DFT results

compound & case & functional & remark & result \\
\hline
oxidation of the Al–Sb bond in the AlSb cluster model Al(OH)$_{2}$(H$_{2}$O)-SbH$_{2}$ by H$_{2}$O$_{2}$ in aqueous solution & 3 further explicit waters, etchant at 1 mol/L, multistep oxidation & ωB97M-V/SMD//B3LYP-D4 & this method missed its lab check; the metal has fewer neighbors than in many solids, so may react far more easily than its film; the metal may hold too few waters; ωB97M-V's barriers on metals are below measured ones & free energy of activation ΔG$_{act}$ (25 °C, max. rise from reactants or any prior minimum) 47.6 kJ/mol; lg(k/s⁻¹) per bond from Eyring theory at 25 °C and c(etchant) = 1 mol/L 4.4 \\
aqueous cleavage of the Si-O bond of Si(CH3)-O at a corner of the cage Si4O6, whose other corners bear H (a cluster model of a low-k organosilicate) by OH⁻ & 3 further explicit waters, etchant at 1 mol/L, an alternative to the lowest path found, direct path with no adduct & PBE0-D3(BJ)/SMD//B3LYP-D4 & this method missed its lab check & free energy of activation ΔG$_{act}$ (25 °C, max. rise from reactants or any prior minimum) 71.5 kJ/mol \\